Simulation summary

| formula | symmetry | method | net spin moment [μB/atom] |
|---|---|---|---|
| cesium technetium oxide Cs2TcO4 | Pnma | r2SCAN meta-GGA | 0.00 |
| thallium iron tungsten oxide TlFeW2O8 | P-3m1 | r2SCAN+U | 0.00 |
| Gd2C3N6 | R-3c | r2SCAN meta-GGA | 0.00 |
| copper nickel selenide Cu3NiSe4 | I-42m | r2SCAN meta-GGA | 0.00 |